compound, space group, system, theory, remark, result
Cu6GaGe, "P-6m2, #187", -, r2SCAN, -, resistivity from phonons at 300 K (in the basal plane) 7.489 μΩ cm; resistivity from phonons at 300 K (along c) 5.818 μΩ cm; electron-phonon coupling constant λ 0.315; electrons' mean free path at 300 K 13.18 nm
InGa3As4, "Pmm2, #25", "+1% biaxial strain parallel to (010), zero out-of-plane strain", r2SCAN, -, lowest optical phonon at the zone centre (negative if imaginary) 59.62 cm⁻¹
α-NaFeO2-type SrHfN2, R-3m, -, RPA@r²SCAN, -, formation energy -1.51 eV/atom
YScF6, "Fm-3m, #225", -, PBEsol, -, shear modulus (Hill average) 35.32 GPa; Young's modulus (Hill average) 93.19 GPa; elastic constant C11 227.5 GPa; elastic constant C12 15.19 GPa; elastic constant C44 13.17 GPa
divanadium trisulfide (V2S3), "R-3c, #167", -, r2SCAN, -, lowest optical phonon at the zone centre (negative if imaginary) 112.4 cm⁻¹
HfSn2GeO8, "Cmm2, #35", -, r2SCAN, -, volume 11.5 Å³/atom
HfZrWC2, R3m, -, HSE06, -, formation energy -0.67 eV/atom
AuPS2, "Pm, #6", -, rVV10, -, volume 22.8 Å³/atom
In3AlAs3Sb, "R3m, #160", -, PBEsol, without LO-TO splitting, highest zone-center phonon frequency 299 cm-1
cadmium germanium diarsenide (CdGeAs2), "C2, #5", -, r2SCAN, -, density of states within about 0.4 eV of the Fermi level 0.171 states/eV per atom; highest zone-centre vibration of the computed cell 271.6 cm⁻¹
TiSeHI, "R3m, #160", -, RPA@r²SCAN, -, formation energy -0.80 eV/atom
BaRhCu2, "R3m, #160", -, PET-MAD-S 1.6 (machine-learned potential), -, formation energy -0.14 eV/atom
Zn2PS4, "I-42m, #121", -, PBEsol, without LO-TO splitting, highest zone-center phonon frequency 358 cm-1
NbV2, "I4_1/amd, #141", -, PBEsol, -, density of states within about 0.4 eV of the Fermi level 1.266 states/eV per atom
InGeS, R-3m, -, r²SCAN+rVV10, -, volume 25.3 Å³/atom
HfVPtS6, "P3m1, #156", in the unit cell of HfNbPtS6, PBEsol+SOC, -, calculated band gap 0.00 eV